First-principles data

- cubic SnBaO3 in #221, at the lattice parameters of SrSnO3: PW91 (remark: without LO-TO splitting) highest phonon wavenumber at q = 0 (without LO–TO splitting) 649 1/cm [expt.: SnBaO3 (cubic perovskite, Pm-3m): highest zone-centre phonon = 723 cm⁻¹ (single crystal, LO3 mode, flux-grown, far-IR spectroscopy)]